Computed values

## isolated neutral Hf–Pt atom pair, lowest electronic state found, relative to the separate atoms
scalar-relativistic CCSD(T) results
remark: not checked against measurements; lacks spin-orbit coupling, which matters here
interaction energy (1.1 Å apart): 170.5 eV
interaction energy (1.2 Å apart): 103.6 eV
interaction energy (1.3 Å apart): 62.50 eV
interaction energy (1.4 Å apart): 36.70 eV
interaction energy (1.5 Å apart): 20.31 eV
interaction energy (1.6 Å apart): 9.966 eV

## SiGe (F-43m) at a substitutional Pb doping level of 7.3×10²⁰ cm⁻³ (Si-site dopant fraction x = 3.12%), ordered alloy, periodic array of neutral dopants, at the undoped r2SCAN lattice, no spin-orbit coupling
DFT (r2SCAN) results
remark: the same calculation in HSE06 missed its lab check
calculated change in the band gap on doping (between the host-like band edges): -0.064 eV

## amorphous TiO2 with 4.1 OH per nm², reaction O-H* + HfCl4 → O-HfCl3* + HCl at a full inhibitor layer of butanethiol (bound by BuSH + OH* → C4H9S* + H2O; 2.7 per nm²), 1.46 nm² cell
r²SCAN+rVV10 results
remark: not checked against measurements; an unconfirmed saddle; one patch of a glass that a learned potential made
transition-state energy (relative to the separated reactants): -0.96 eV
activation barrier (from the adsorbed state): 1.07 eV
shift of the transition-state energy by the inhibitor (inhibited less uninhibited surface, each at its best site): 0.51 eV

## CH<sub>3</sub>NC(CH<sub>3</sub>)NCH<sub>2</sub>/Rh(111)
optB88-vdW//rev-vdW-DF2 results
remark: the same calculation in rev-vdW-DF2 missed its lab check
adsorption energy (negative if bound): -3.00 eV
formation energy (against CH4(g), NH3(g) and H2(g)): 3.03 eV